First-principles data

When strontium-doped ZrO₂ in the polar Pca2_1 phase, Sr on 3.12% of cation sites with compensating V_O on 1.56% of O sites ((001) film, biaxial strain ε = -2%, one Zr₃₁SrO₆₃ quasirandom cell, lowest-lying unconstrained +P to −P path found, 32 f.u.) is calculated with r²SCAN+rVV10 (remark: not checked against measurements; the path passes a structure below both polar states), the transition-state energy for polarization switching, relative to the initial polar state is 25.3 meV per formula unit.
When beryllium-doped Hf₀.₅Zr₀.₅O₂ in the polar Pca2_1 phase, Be on 3.12% of cation sites with compensating V_O on 1.56% of O sites (unstressed, a single quasi-random Zr₁₆Hf₁₅BeO₆₃ supercell, uniform P reversal in which polar and spacer layers trade places) is calculated with r²SCAN+rVV10 (remark: not checked against measurements; another path to the same state is lower), the transition-state energy for polarization switching, relative to the initial polar state is 108.1 meV per formula unit.
We ran GGA-PBEsol on polar orthorhombic (space group No. 29) Hf₀.₅Zr₀.₅O₂ with Al on 6.25% of cation sites, compensating V_O on 1.56% and uncompensated V_O on 1.56% of O sites (zero stress, single Hf₁₅Zr₁₅Al₂O₆₂ SQS, homogeneous polarization switching via Pbcm, O ions crossing the cation planes) (remark: not checked against measurements) and found that its transition-state energy for polarization switching, relative to the initial polar state is 141.9 meV per formula unit, its ΔE(reversed − initial), same dopant site occupancy is 29.2 meV per formula unit and its Ps along c (ΔP/2) is 70.3 μC cm⁻².
When calcium-doped Hf₀.₅Zr₀.₅O₂ in the polar Pca2_1 phase, Ca on 3.12% of cation sites with compensating V_O on 1.56% of O sites ((111) film, biaxial strain ε = 0%, one Zr₁₆Hf₁₅CaO₆₃ quasirandom cell, lowest-lying unconstrained +P to −P path found, 32 f.u.) is calculated with LDA (remark: not checked against measurements), the transition-state energy for polarization switching, relative to the initial polar state is 37.5 meV per formula unit.
We ran HSE06 on r²SCAN+rVV10 geometries on Ca/Si co-substituted wurtzite GaN with cation-site fractions of 25% Ca and 25% Si (fully relaxed, one Ga₂₄Ca₁₂Si₁₂N₄₈ SQS, uniform switching through the layered hexagonal (P6_3/mmc) structure) (remark: not checked against measurements) and found that its transition-state energy for polarization switching, relative to the initial polar state is 362.0 meV per formula unit.
When wz-Al₀.₆₇Sc₀.₃₃N with a cation-site La concentration of 8.33% ((0001) film, biaxial strain ε = +2%, one Al₂₈Sc₁₆La₄N₄₈ quasirandom cell, lowest-lying unconstrained +P to −P path found, 48 f.u.) is calculated with HSE06 on r²SCAN+rVV10 geometries (remark: not checked against measurements), the transition-state energy for polarization switching, relative to the initial polar state is 44.5 meV per formula unit.
We ran GGA-PBEsol on polar orthorhombic HfO₂ (space group Pca2₁) (coherent (nucleation-free) switching via the tetragonal phase, (011) film, 0% biaxial strain) (remark: not checked against measurements) and found that its transition-state energy for polarization switching, relative to the initial polar state is 82.1 meV per formula unit and its Ps along c (ΔP/2) is 54.4 μC cm⁻².
We ran GGA-PBEsol on ZrO₂ (polar orthorhombic, No. 29) doped with Y and Nb on 6.25% and 6.25% of the cation sites respectively ((001) epitaxial film, biaxial strain of -2%, alloy modelled by one Zr₂₈Y₂Nb₂O₆₄ SQS, spatially uniform switching via a tetragonal structure) (remark: not checked against measurements) and found that its transition-state energy for polarization switching, relative to the initial polar state is 33.7 meV per formula unit, its ΔE(reversed − initial), same dopant site occupancy is -3.4 meV per formula unit and its Ps along c (ΔP/2) is 60.3 μC cm⁻².
When indium-doped ZrO₂ in the polar Pca2_1 phase, In on 6.25% of cation sites with compensating V_O on 1.56% of O sites (unstressed, a single quasi-random Zr₃₀In₂O₆₃ supercell, uniform P reversal in which polar and spacer layers trade places) is calculated with GGA-PBEsol (remark: not checked against measurements), the transition-state energy for polarization switching, relative to the initial polar state is 35.7 meV per formula unit, the ΔE(reversed − initial), same dopant site occupancy is 10.6 meV per formula unit and the Ps along c (ΔP/2) is 50.2 μC cm⁻².
We ran GGA-PBEsol on aluminum-substituted HfO₂ in the ferroelectric o-phase (Pca21) with a cation doping level of 6.25%, a compensating vacancy concentration of 1.56% of O sites and sequential dopant filling of adjacent (001) cation layers (uniform P → −P switching, polar ↔ spacer layer conversion, unstressed Hf₃₀Al₂O₆₃ cell) (remark: not checked against measurements; another path to the same state is lower) and found that its transition-state energy for polarization switching, relative to the initial polar state is 76.4 meV per formula unit.
We ran r²SCAN on wurtzite Ga0.75Sc0.25N with Lu on 2.08% of the cation sites (stress-free, one quasi-random Ga35Sc12LuN48 cell, lowest unconstrained path found for polarization reversal in 48 formula units) (remark: not checked against measurements) and found that its transition-state energy for polarization switching, relative to the initial polar state is 86.8 meV per formula unit.
We ran r²SCAN on polar orthorhombic (Pca21) HfO2 with Lu on 3.12% of the cation sites and Ta on 3.12% of the cation sites (stress-free, one quasi-random Hf30LuTaO64 cell, lowest unconstrained path found for polarization reversal in 32 formula units) (remark: not checked against measurements) and found that its transition-state energy for polarization switching, relative to the initial polar state is 63.7 meV per formula unit.
When polar orthorhombic (Pca21) HfO2 with Lu on 6.25% of the cation sites and compensating vacancies on 1.56% of the O sites (stress-free, one quasi-random Hf30Lu2O63 cell, uniform polarization reversal with the polar and spacer layers swapping roles) is calculated with r²SCAN (remark: not checked against measurements; another path to the same state is lower), the transition-state energy for polarization switching, relative to the initial polar state is 72.4 meV per formula unit.
When polar orthorhombic (Pca21) Hf₀.₂₅Zr₀.₇₅O₂ with Ge on 6.25% of the cation sites (zero stress, single Zr₂₃Hf₇Ge₂O₆₄ SQS, homogeneous polarization switching via Pbcm, O ions crossing the cation planes) is calculated with r²SCAN+rVV10 (remark: not checked against measurements), the transition-state energy for polarization switching, relative to the initial polar state is 150.7 meV per formula unit, the ΔE(reversed − initial), same dopant site occupancy is 0.2 meV per formula unit and the Ps along c (ΔP/2) is 77.2 μC cm⁻².
When Mg/Hf co-substituted wurtzite GaN with cation-site fractions of 12.5% Mg and 12.5% Hf (unstressed, one Ga₃₆Mg₆Hf₆N₄₈ SQS, +P to −P along the lowest unconstrained path located, 48 f.u. switched) is calculated with HSE06 on r²SCAN+rVV10 geometries (remark: not checked against measurements), the transition-state energy for polarization switching, relative to the initial polar state is 81.6 meV per formula unit.
When HfO₂ (polar orthorhombic, No. 29) doped with Lu and Nb on 12.5% and 12.5% of the cation sites respectively (unstressed, one Hf₂₄Lu₄Nb₄O₆₄ SQS, +P to −P along the lowest unconstrained path located, 32 f.u. switched) is calculated with HSE06 on r²SCAN+rVV10 geometries (remark: not checked against measurements), the transition-state energy for polarization switching, relative to the initial polar state is 36.5 meV per formula unit.